Q: What does r²SCAN+rVV10 give for Si2Cl6 on a (2×1)-O overlayer at threefold hollows on Mo(110), θ_O = 1/2 ML (not dissociated, surface concentration 0.89E14 cm-2) (remark: at best metastable, as a reacted form is lower in r2SCAN+rVV10)?
A: The shortest nonbonded distance from Cl of the adsorbed species to Mo of the substrate surface is 3.47 Å, the largest change in d(Si–Si) from the free to the adsorbed molecule is 0.041 Å and the largest Si-Cl bond length change, adsorbed minus free molecule is 0.009 Å.